Calculated properties

r2SCAN+rVV10 gives Ta2Pt2GeSi in Pmc21 a N(E) within ~0.4 eV of EF of 0.480 states/eV per atom.